formula, system, functional, remark, work function with the adsorbate [eV]
bare Ru(0001), "reacted HCOOH (split into CHO2 (on Ru) and H (on Ru)), coverage 0.99 per nm²", r²SCAN on r²SCAN+rVV10 geometries, other products may be lower, 4.69
bare W(110), "reacted SiHMe3 (split into C3H9Si (on W) and H (on W)), coverage 0.88 per nm²", r²SCAN on r²SCAN+rVV10 geometries, other products may be lower, 4.11
clean RuAl(110) surface, "reacted SiBr4 (split into BrSi (on Ru), 2 × Br (on Al and Ru) and Br (on Ru)), θ = 1.00 nm⁻²", r²SCAN on r²SCAN+rVV10 geometries, other products may be lower, 4.87
adsorbate-free Cu(111), "intact adsorbed acetone, θ = 1.14 nm⁻²", r²SCAN on r²SCAN+rVV10 geometries, -, 3.29